* Ca₂Pd in Pnma, No. 62: PBEsol formation energy -0.50 eV/atom